* WSTe (#160), 2 GPa: vdW-DF-cx electron effective mass m* 0.43 m_0
* C3Si2 (#160), under biaxial strain of +0.5% in the (0001) plane: PBEsol (remark: doubtful: the gap is so narrow that the bands may be inverted) electron effective mass m* 0.40 m_0